Calculated properties

α-Al2O3, substitutional vanadium on the aluminum site, isotropic average, defect density 1e20 cm-3, -1 charge state, 3 unpaired spins, electron-phonon scattering not included; r2SCAN + T-matrix and Boltzmann transport (remark: this method missed its lab check on dopants that give free carriers; the defect's scattering is probably a little low; leaves out scattering by the defect's spin or reorientation); 200 K lattice thermal conductivity 62.2 W/m·K; 400 K lattice thermal conductivity 24.6 W/m·K; 600 K lattice thermal conductivity 16.1 W/m·K
zincblende SiC, substitutional iridium on the silicon site, q = +1, n_def = 1 × 10²⁰ cm⁻³, no scattering by free carriers; r2SCAN + T-matrix and Boltzmann transport (remark: this method missed its lab check on dopants that give free carriers; the defect's scattering is probably a little low); 200 K lattice thermal conductivity 210 W/m·K; 400 K lattice thermal conductivity 148 W/m·K; 600 K lattice thermal conductivity 112 W/m·K